According to r2SCAN on r2SCAN+rVV10 geometries, a C atom (bonded to 3 H and C) of intact adsorbed acetic acid on adsorbate-free Ru(0001) (coverage 0.99 per nm²) (remark: the hole is probably overscreened in this small cell; a charge-transfer final state, so the main line may lie higher) has a Bader charge on core-ionised C, counting the hole's positive charge of -1.11 e and an adsorbate's uptake of Bader electrons in response to core ionisation (overstates the charge transfer) of 0.51.
At the r2SCAN on r2SCAN+rVV10 geometries level, a C atom (in C4H10AlO4; bonded to 3 H and C; one of 2 alike) of the adsorbed product of the step O-AlMe(OiPr)* + O3 → O-AlMe(OCMe2-OOOH)* (earlier: AlMe2(OiPr) monomer binds at O-H and loses Me as CH4) on (101)-oriented α-cristobalite SiO2 with a single-silanol surface concentration of 4.9 × 10¹⁴ cm⁻² (coverage 0.61 per nm²) (remark: the product may have lower forms) shows a ground-state QTAIM charge of C of 0.01 e, a Bader charge on core-ionised C, counting the hole's positive charge of -1.10 e and an adsorbate's uptake of Bader electrons in response to core ionisation (overstates the charge transfer) of 0.07.
According to r2SCAN on r2SCAN+rVV10 geometries, a C atom (bonded to 3 H and Si; one of 6 alike) of intact adsorbed SiMe3(NHSiMe3) on hydroxylated monoclinic HfO2(-111), with 2.3 terminal OH and 2.3 bridging OH per nm² (coverage 0.76 per nm²) has a ground-state QTAIM charge of C of -0.70 e, a Bader charge on core-ionised C, counting the hole's positive charge of -1.38 e, an adsorbate's uptake of Bader electrons in response to core ionisation (overstates the charge transfer) of 0.11 and a spread of the C 1s initial-state shifts across like atoms (highest minus lowest) of 0.32 eV.
At the r2SCAN on r2SCAN+rVV10 geometries level, a C atom (in C4H10Al; bonded to 3 H and C; one of 2 alike) of the adsorbed product of the step O-H* + AlEt3 → O-AlEt2* + C2H6 on hydroxylated α-Al2O3(0001), with 15.3 bridging OH per nm² (coverage 0.73 per nm²) (remark: the product may have lower forms) shows a ground-state QTAIM charge of C of 0.07 e, a Bader charge on core-ionised C, counting the hole's positive charge of -1.09 e, an adsorbate's uptake of Bader electrons in response to core ionisation (overstates the charge transfer) of 0.08 and a spread of the C 1s initial-state shifts across like atoms (highest minus lowest) of 0.07 eV.